formula, case, functional, remark, result
AlCl3 adsorbed on bare Al(111), "coverage 0.91 per nm², intact", rev-vdW-DF2, "the same calculation in r2SCAN+rVV10 missed its lab check; counts from the monomer, though the vapour can be largely dimers", adsorbate binding energy E_b (more negative = stronger binding) -1.30 eV
WC-type ruthenium monoboride, -, optB88-vdW//rev-vdW-DF2, not checked against measurements, free energy of formation at 200 °C from harmonic phonons -0.301 eV per atom; free energy of formation at 300 °C from harmonic phonons -0.301 eV per atom; free energy of formation at 400 °C from harmonic phonons -0.301 eV per atom
"near-interfacial V_O defect with one S atom added, a-Al2O3 on a-InGaZnO4", 5.1 Å into the amorphous Al2O3 from interface 1, HISS, one site in one model; not checked against measurements, energy required to remove the S atom to a free neutral atom at fixed defect charge +1 2.98 eV; energy required to remove the S atom to a free neutral atom at fixed defect charge 0 5.28 eV
Mo(110) at a terrace loading of 0.9 I/nm², "etch step *MoI2 + *I → MoI3(g) (the Mo is an adatom, and takes I from the terrace), 1.12 nm² cell", rev-vdW-DF2//r²SCAN+rVV10, not checked against measurements, activation barrier 0.32 eV; reverse barrier from the adsorbed products 0.01 eV